CuCd2GaTe4 (Cm) was studied in DFT-PBE, where its E_f equals -0.34 eV atom⁻¹.

WMo3S6Se2 (Cm) (+4.5% biaxial strain in the (100) plane, other dimensions held) was studied in PBE+D3(BJ), where its hole effective mass (harmonic mean over directions) equals 0.655 m₀, its energy relative to the unstrained structure equals 55.42 meV per atom and its mean in-plane normal stress in the tension-positive convention equals 10.28 GPa.

ZnCd₅S₅Se (P3m1, no. 156) (at 1 GPa) was studied in DFT-PBEsol, where its computed minimum vertical band gap equals 0.618 eV.

GeSi₄C₅ (P3m1, no. 156) was studied in GFN1-xTB (tight binding), where its K_0 equals 197 GPa.